Computed values

crystal  space group  system  theory  bulk modulus B_0 [GPa]
BaSrO2  P-6m2  1 + 1 superlattice  PET-OMAD-S (machine-learned potential)  78